Computed values

CsRbPb2Br6 (space group Pmn21) | DFT-PBEsol | electron effective mass m* 0.61 m0
palladium dioxide (space group R-3m) | r2SCAN+rVV10 | electron effective mass m* 0.79 m0